r2SCAN+rVV10 gives PCl3 adsorbed on bare α-Al2O3(0001) (coverage 0.73 per nm², intact) (remark: at best metastable, as a reacted form is lower in r2SCAN+rVV10) a net atoms-in-molecules (Bader) charge on the adsorbate of 0.00 e and a vacuum level shift ΔE_vac due to adsorption of -0.41 eV. ωB97M-V//ωB97X-D3(BJ) predicts that the gas-phase electron-impact dissociative ionization e + ZrF4(PH3) → ZrF3(PH3)⁺ + F + 2e (remark: not checked against measurements) has a minimum energy thermochemically required for the reaction at 0 K of 12.92 eV. RPBE//rev-vdW-DF2 gives CCHCH2O_ads on cobalt (0001) (remark: the same calculation in rev-vdW-DF2 missed its lab check) an E_form (ref. CH4(g), H2O(g), H2(g)) of 4.85 eV. r2SCAN + T-matrix and Boltzmann transport gives Mn on Al's site in wurtzite AlN (space group P63mc) (charge +2, 2 unpaired electrons, no free-carrier scattering, 1e20 defects/cm³, 300 K, relaxation-time approximation) (remark: this method missed its lab check on dopants that give free carriers; the defect's scattering is probably a little low; leaves out scattering by the defect's spin or reorientation) a phonon frequency at 50% thermal conductivity accumulation of 3.5 THz and a Λph at 50% cumulative κph of 590 nm.